When the recoil ejection of H from the surface of Si(111), with one H on each top Si atom (kick along the outward normal to the H atom, which has 1 H-Si bond to the surface and is outermost, 1.15 nm² cell at 0 K, one trajectory after a recoil of 3.642 eV) is calculated with r2SCAN molecular dynamics, the displacement of H along the outward surface normal after 2.16 fs is 0.53 angstrom, the displacement of H along the outward surface normal after 5.06 fs is 1.05 angstrom, the displacement of H along the outward surface normal after 9.53 fs is 1.57 angstrom and the displacement of H along the outward surface normal after 14.91 fs is 2.01 angstrom.
We ran PBEsol on rescaled r2SCAN geometries on a free-standing [2-1-10] nanowire (d = 1.09 nm) of WC [P-6m2, #187] (26 atoms per repeat, as W13C13) (remark: not checked against measurements) and found that its energy per atom relative to the bulk crystal at 0 K is 1.027 eV atom⁻¹ and its surface excess energy based on nominal area at 0 K is 4.33 J m⁻².